PBEsol gives ilmenite-type LiNbO3 (space group R-3) (at 4 GPa) a lowest optical-branch frequency at the BZ center (negative for an imaginary mode) of 173.2 cm^-1.

PBEsol gives Ga2PAs (space group Pmn21) an enthalpy of formation of -0.36 eV atom⁻¹.

PET-OMat-S+D3(BJ) (machine-learned potential) predicts that TiPtSi (space group F-43m) (remark: without LO-TO splitting) has a highest-frequency Γ mode without LO–TO splitting of 305 cm^-1.

r2SCAN gives 1T-platinum diselenide (space group P-3m1) ((0001) in-plane biaxial strain of +1.5%, no out-of-plane cell relaxation) a near-Fermi-level density of states (DOS, window half-width ≈ 0.2 eV) of 0.198 states/eV per atom and an avg. Fermi velocity v_F of 4.545 10⁵ m/s.

PBEsol gives PbMnSe₂ (space group I4₁/amd) (remark: doubtful: it includes the strain energy of another functional's geometry) an enthalpy of formation of -0.43 eV atom⁻¹.

PBE+D3(BJ) predicts that InVTe₄ (space group P2/m) (biaxially strained by +0.75% in the (001) plane) has a magnetic moment per atom of 0.14 μB/atom.

vdW-DF-C09 gives Ti3HfCN3 (space group Amm2) a volume of 10.2 Å^3/atom.

EAM (force field) gives Cu₃Co₅ (space group Pmm2) a bulk modulus B_0 of 152 GPa.

PBEsol gives titanium disilicide (TiSi₂) (space group Immm) a near-Fermi-level density of states (DOS, window half-width ≈ 0.2 eV) of 0.457 states/eV per atom and an avg. Fermi velocity v_F of 5.949 10⁵ m/s.

PET-OMat-S (machine-learned potential) gives BaPbMn2O6 (space group P-6m2) (remark: without LO-TO splitting) a highest-frequency Γ mode without LO–TO splitting of 643 cm^-1.

LDA gives ordered Ge₀.₅Si₀.₅O₂ (space group Pmn2₁) ([001], [100] shear strain component = +1.5%) a m_e* of 0.39 m₀.

PBEsol gives zinc-blende SiGe (space group F-43m) (at 4 GPa) a bulk modulus B_0 of 99 GPa.